Simulation summary

Q: What does HSE06 at r2SCAN's lattice give for the N_As–V_As center in GaAs (charge -1, C1 symmetry, local vibrational mode: the highest of 3)?
A: The harmonic frequency calculated in the 64-atom host supercell with one k-point is 478 cm⁻¹.

Task: estimate the r2SCAN on r2SCAN+rVV10 geometries result for a C atom (bonded to N and 2 C; C-N 1.36 Å, C-C 1.40 to 1.41 Å) of intact adsorbed benzotriazole on hydroxylated monoclinic HfO2 (-111) facet with 2.3 terminal OH and 2.3 μ-OH groups per nm² (adsorbate coverage of 0.76 per nm²).
Answer: ground-state Bader charge of C 0.46 e, Q_Bader of C (final state, incl. core-hole charge) -0.82 e and number of electrons gained by the adsorbate on core-hole formation from Bader analysis, which overestimates the charge transfer 0.11

Q: What does LDA give for vacancy-compensated Mg-doped Hf0.5Zr0.5O2 in the antipolar Pbca structure, 3.12% Mg on cation sites, 1.56% V_O on O sites (εxx = εyy = -1% referred to the polar phase's (001) plane, this phase's own lowest-energy orientation, one SQS realization, Zr16Hf15MgO63) (remark: not checked against measurements)?
A: The shortest pseudocubic lattice parameter is 4.946 Å, the second-longest pseudocubic lattice parameter is 5.054 Å and the length of the longest pseudocubic cell edge is 5.136 Å.

Task: estimate the RPBE + Boltzmann transport with electron-phonon scattering result for Na in Im-3m (remark: the same calculation in r2SCAN missed its lab check on Hall coefficients for a constant mean free path).
Answer: ordinary Hall effect (OHE) coefficient at 295 K (weak field, negative for electrons) -2.47 ×10⁻¹⁰ m³/C and 295 K carrier Hall mobility (phonon scattering only) 56 cm² V⁻¹ s⁻¹

Task: estimate the B2GP-PLYP-D3(BJ)//ωB97X-D3(BJ) result for the gas-phase reaction e + CoCl → Co⁺ + Cl + 2e (remark: not checked against measurements; the double hybrid and the other functionals disagree; spin-contaminated; an electronic state is unsure).
Answer: thermodynamic threshold (T = 0 K) 10.66 eV

Task: estimate the LAK on r2SCAN geometries result for an In atom (bonded to 6 O; 3.51 Å from the defect) at an O vacancy holding two H (charge 0; as two H on metals; the missing O was bonded to 1 In, 1 Ga and 1 Zn; nearest metals Zn at 1.9 Å, Ga at 1.9 Å, In at 2.3 Å, Zn at 3.4 Å and Zn at 3.5 Å) in a-InGaZnO (In:Ga:Zn = 5:1:6) (remark: such values missed their lab check, which had only other elements; a learned potential made the glass).
Answer: quadrupole coupling constant C_Q of ¹¹⁵In 232 MHz

Q: What does r2SCAN give for a Zn atom (bonded to 5 O; to 4 O without the defect; 3.61 Å from the defect) at an O vacancy (charge 0; the missing O was bonded to 2 In and 1 Ga; nearest metals Ga at 1.1 Å, In at 2.0 Å, In at 3.0 Å, Zn at 3.2 Å and In at 3.6 Å) in melt-quenched amorphous InGaZnO4 (quench rate 270 K/ps) (remark: such values missed their lab check; a learned potential made the glass; includes a lasting rearrangement of the glass)?
A: The ⁶⁷Zn quadrupole coupling constant (C_Q) is 11.9 MHz and the η (EFG) is 0.89.

Q: What does r2SCAN + a Boltzmann size-effect model give for Heusler Cu2HfAl in Fm-3m ((110) top surface, current in that plane and perpendicular to [1-10], single crystal with fully diffuse surfaces) (remark: not checked against measurements; its bulk resistivity comes from a calculation that missed its lab check)?
A: The film resistivity ρ at t = 5 nm, T = 295 K is 20.1 uOhm cm, the film resistivity ρ at t = 10 nm, T = 295 K is 16.7 uOhm cm and the film resistivity ρ at t = 20 nm, T = 295 K is 14.8 uOhm cm.

Task: estimate the r2SCAN result for (Mg, Ti)-codoped w-AlN with Mg on 16.7% and Ti on 16.7% of cation sites ((0001) film, -3% biaxial strain, one Al32Mg8Ti8N48 SQS, single-domain) (remark: the same calculation in r2SCAN+rVV10 missed its lab check).
Answer: clamped-film piezoelectric coefficient d33,f along the film normal 2.99 pm/V

Task: estimate the RPBE//rev-vdW-DF2 result for HBr(ads) → Br(ads) + H(ads) on Mo(110) with 3.6 Br atoms per nm² preadsorbed (1.12 nm² surface supercell) (remark: not checked against measurements).
Answer: reaction energy E_rxn, non-interacting separate adsorbates -2.25 eV

Q: What does r2SCAN+rVV10 give for an F atom (bonded to Si; accepting an H bond from O) of intact adsorbed SiF2 on OH-terminated amorphous SiO2 (4.1 OH nm⁻²) (adsorbate coverage of 0.69 per nm²) (remark: one small patch, and a learned potential made the glass; the surface is metastable, as it has a lower form; at best metastable, as a reacted form is lower)?
A: The bonded F–Si distance is 1.68 Å, the H···acceptor distance of the hydrogen bond accepted from O is 1.87 Å and the height above the topmost non-hydrogen atom of the adsorbate-free surface is 1.1 Å.

Task: estimate the transition-state theory on r2SCAN+rVV10 result for one Xe atom in non-crystalline Si4O5N2 (in the bottleneck ring (6 Si, 3 N, 3 O) of one supercell, centered 1.94 Å from the nearest atom of the undistorted network, nearest contact 2.79 Å (Xe–Si)) (remark: not checked against measurements; a learned potential made the glass; uncertain by an order of magnitude or more; a real film may be far more permeable).
Answer: log10 permeability coefficient (mol m⁻¹ s⁻¹ Pa⁻¹) for that cell at 25 °C, dilute gas -82.9, log10 permeability coefficient (mol m⁻¹ s⁻¹ Pa⁻¹) for that cell at 200 °C, dilute gas -57.6, log10 permeability coefficient (mol m⁻¹ s⁻¹ Pa⁻¹) for that cell at 400 °C, dilute gas -44.8 and log10 permeability coefficient (mol m⁻¹ s⁻¹ Pa⁻¹) for that cell at 900 °C, dilute gas -31.8

Q: What does ωB97M-V//r2SCAN+rVV10 give for C2H6 on OH/H-terminated Si(100)-(2×1), one of each per dimer, with the OH groups all on one side of the dimer row (0.85 intact molecules per nm²) (remark: not checked against measurements)?
A: The adsorption energy E_ads (negative = exothermic) is -0.22 eV.

Task: estimate the PBEsol + a Boltzmann size-effect model result for RhNb in No. 51 ((010) single crystal, in-plane transport perpendicular to [001], fully diffuse surface scattering (p = 0)) (remark: not checked against measurements; its bulk resistivity comes from a calculation that missed its lab check; the lattice has imaginary phonons at 295 K in one or more functionals).
Answer: film resistivity ρ at t = 5 nm, T = 295 K 58.0 uOhm cm, film resistivity ρ at t = 10 nm, T = 295 K 53.4 uOhm cm and film resistivity ρ at t = 20 nm, T = 295 K 51.2 uOhm cm

Task: estimate the PBEsol on rescaled r2SCAN geometries result for cleavage on the (311) plane of MgO in No. 225 (complementary O- and Mg-terminated surfaces, initial interplanar distance 0.63 Å at the cleavage plane) (remark: not checked against measurements).
Answer: peak cohesive stress in unrelaxed cleavage, approximated by the stress at r2SCAN's peak-stress opening 39.1 GPa

Q: What does r2SCAN-D4//PBE0-D3(BJ) give for the gas-phase reaction RuH2(PF3)4 → RuH(PF3)4 + H (remark: not checked against measurements)?
A: The bond dissociation enthalpy (BDE) at 298 K is 307.7 kJ mol⁻¹.

Task: estimate the HSE06 result for the Fe_Al defect in α-Al2O3 in No. 167 (total magnetization (μB): 3 for q = +2, 2 for q = +1) (remark: such barriers missed their lab check, and real ones can be far lower).
Answer: classical h⁺ capture barrier (CCD curve crossing, q_initial = +1) 0.02 eV and activation barrier for capture of a hole at charge +1, Marcus model 0.03 eV

Task: estimate the optB88-vdW//rev-vdW-DF2 result for N(CH3)2 ligand loss from Al(N(CH3)2)F* to give AlF* and N(CH3)2* on the Al-terminated (100) surface of RuAl (remark: the same calculation in rev-vdW-DF2 missed its lab check).
Answer: ETS − EIS, with the adsorbed reactant as initial state 1.09 eV

Task: estimate the PBE0-D3(BJ)/SMD//B3LYP-D4 result for the aqueous cleavage of the Si-O bond of Si(CH3)3-OSi(OH)3 (a cluster model of a silylated oxide or low-k film) by water (neat H₂O, direct path not via an adduct, 3 added explicit H₂O) (remark: this method missed its lab check; the change with temperature is unreliable).
Answer: log10(k_Eyring/s⁻¹) per bond at 80 °C in pure water -10.7 and log10(k_Eyring/s⁻¹) per bond at 160 °C in pure water -7.8

Task: estimate the LAK on r2SCAN geometries result for an O atom (bonded to 1 In, 1 Ga and 2 Zn; 3.61 Å from the defect) at interstitial H (charge +1; as a hydroxyl; nearest metals Zn at 2.3 Å, Zn at 2.3 Å, In at 2.6 Å, Ga at 2.8 Å and In at 3.0 Å) in a-InGaZnO (In:Ga:Zn = 2:1:1) (remark: such values missed their lab check; a learned potential made the glass).
Answer: NQCC C_Q for ¹⁷O -1.38 MHz

Q: What does HSE06 on r2SCAN geometries give for an O atom (neighbours Ga at 1.85 Å (which has 4 O), Ga at 1.85 Å (4 O), Ga at 2.04 Å (6 O); 2.68 Å from the defect) at an O vacancy (charge +2; the missing O was bonded to 2 In and 1 Ga; nearest metals In at 2.4 Å, Ga at 2.6 Å, Ga at 2.8 Å, In at 3.0 Å and Ga at 3.2 Å) in a-InGaZnO (In:Ga:Zn = 1:2:1) (remark: such values missed their lab check; a learned potential made the glass)?
A: The NQCC C_Q for ¹⁷O is 5.34 MHz and the η (EFG) is 0.77.

Q: What does HSE06 on r2SCAN geometries give for a Zn atom (bonded to 4 O; 3.03 Å from the defect) at an O vacancy (charge +2; the missing O was bonded to 4 Zn; nearest metals Zn at 1.7 Å, Zn at 2.1 Å, Zn at 2.9 Å, Zn at 2.9 Å and Zn at 3.0 Å) in a-In-Zn-O (cation ratio In:Zn = 1:5) (remark: such values missed their lab check; a learned potential made the glass)?
A: The ⁶⁷Zn quadrupole coupling constant (C_Q) is -14.0 MHz.

Q: What does LC-ωPBE-D3(BJ)/SMD//B3LYP-D4 give for the H3PO4-assisted hydrolysis of the Si–F bond in Si(OH)3-F in aqueous solution (microsolvated by 3 extra waters, 1 mol/L etchant, associative route) (remark: this method missed its lab check)?
A: The Gibbs free energy barrier at 25 °C (largest rise from the reactants or any preceding minimum) is 74.0 kJ mol⁻¹ and the common logarithm of the transition-state theory (TST) rate per bond per second in 1 molar etchant at 25 °C is -0.2.

Q: What does PBEsol give for N at the Σ3 (112)[1-10] symmetric tilt grain boundary in fcc Ir (one solute atom per 0.72 nm²) (remark: the same calculation in r2SCAN missed its lab check)?
A: The lowest segregation energy, referenced to an interstitial site in bulk Ir (negative values favour segregation) is -0.83 eV.

Q: What does r2SCAN+rVV10 give for the reaction Ru(tmm)(CO)3 → Ru(tmm)(CO)2* + CO* (Ru(tmm)(CO)3 = tricarbonyl(trimethylenemethane)ruthenium) at a full inhibitor layer of methanethiol (bound by MeSH → CH3S* + ½ H2; 6.3 per nm²), less one molecule per cell, on clean ruthenium (0001) surface (1.57 nm² surface unit cell) (remark: the inhibitors move aside, over an unknown barrier)?
A: The Bader partial charge on the reacting C atom in the transition-state structure is 0.65 e.

Q: What does B3LYP-D4/C-PCM give for the first intermediate in the aqueous oxidation of the Si-Si bond of SiH2(OH)-SiH2PH2 (a cluster model of phosphorus-doped silicon) by H2O2 (3 further explicit waters, etchant at 1 mol/L, multistep oxidation; at this point: adduct)?
A: The Si–Si distance to the leaving group is 2.368 Å.

Q: What does r2SCAN with HSE06 band edges give for Ta on Ti's site in tetragonal PbTiO3 in P4mm (remark: such peaks were too low in GaN; this method missed its lab check on levels)?
A: The emission peak energy for radiative hole capture in charge state 0 is 2.33 eV.

Q: What does DD-RSH-CAM give for the As_O defect in monoclinic ZrO2 (4e site, 3 Zr + 1 O neighbors, mean distance 2.21 Å)?
A: The nearest-neighbour As–O distance, charge state +5 is 1.75 Å, the off-center displacement of As (charge state +5) is 1.74 Å, the nearest-neighbour As–O distance, charge state +3 is 1.78 Å, the off-center displacement of As (charge state +3) is 1.43 Å, the nearest-neighbour As–O distance, charge state +1 is 1.92 Å and the off-center displacement of As (charge state +1) is 1.44 Å.

Task: estimate the scalar-relativistic MP2 result for a neutral Y atom interacting with a neutral Xe atom in vacuum (b = 0 trajectory on the lowest electronic state found, as a function of relative translational energy) (remark: not checked against measurements; less sure, as one determinant describes the pair poorly).
Answer: minimum approach distance at an energy of 10 eV 1.985 Å

Task: estimate the rev-vdW-DF2 result for SiH4 adsorbed on Ni-terminated δ-Ni2Si(100) (axes b < a < c) precovered with 1.9 (EtCp) per nm² (1.57 nm² surface supercell) (remark: this method missed its lab check on clean surfaces; it may split as it lands; the clean surface's cell may differ in width).
Answer: E_ads − E_ads(clean surface), positive if weaker 0.37 eV

Task: estimate the rev-vdW-DF2//r2SCAN+rVV10 result for the reaction [C2H5S]* + Ru(tmm)(CO)3 → [C2H5S]Ru(tmm)(CO)2* + CO (Ru(tmm)(CO)3 = tricarbonyl(trimethylenemethane)ruthenium) at a full inhibitor layer of ethanethiol (bound by EtSH → C2H5S* + ½ H2; 6.1 per nm²), less one molecule per cell, on clean copper (111) surface (1.48 nm² surface unit cell) (remark: not checked against measurements; from a constrained structure, not a true saddle).
Answer: ETS − E(separated reactants) 1.72 eV and energy barrier with respect to the adsorbed state 2.16 eV

Task: estimate the r2SCAN result for off-center O on Rh's site in Rh2Si in No. 62 (Rh (4c), 1NN: Si, 2.47 Å) (remark: not checked against measurements).
Answer: defect formation energy relative to the lowest-energy O site at the Rh-rich limit where a native defect becomes spontaneous 1.10 eV, defect formation energy relative to the lowest-energy O site at the Si-rich limit where a native defect becomes spontaneous 0.10 eV and ΔEf relative to the most stable O site (midpoint chemical potentials) 0.10 eV